Computed values

| Compound | Symmetry | Functional | Energy of formation [eV per atom] |
|---|---|---|---|
| ThMnPdGe2 | I-4m2 | DFT-r2SCAN | -0.7 |